Simulation summary

Within r2SCAN, tetragonal NaAlSi in P4/nmm is found to have a volumetric mass density of 2.10 g/cm³, a ΔE vs. competing phases of -102 meV per atom, a cohesive energy per atom of 3.26 eV atom⁻¹ and a Fermi-level density of states of 0.13 per eV per atom. Within r2SCAN, monoclinic Ca₄Ta₂O₉ in P2₁/c is found to have a volumetric mass density of 5.79 g/cm³, a ΔE vs. competing phases of -35 meV per atom and a cohesive energy per atom of 6.66 eV atom⁻¹.